{"compound": "ordered In₂S₂.₅Te₀.₅", "space_group": "C2/m", "method": "DFT (PBEsol)", "volume [Å³/atom]": 24}
{"compound": "CsRbPbZn₂S₄", "space_group": "Cm", "method": "DFT (r2SCAN)", "density [g/cm³]": 4.648, "mean distance to the nearest neighbour [Å]": 2.641, "lattice constant a [Å]": 15.91, "lattice constant b [Å]": 4.073, "lattice constant c [Å]": 8.050, "β of the conventional cell [°]": 110.4}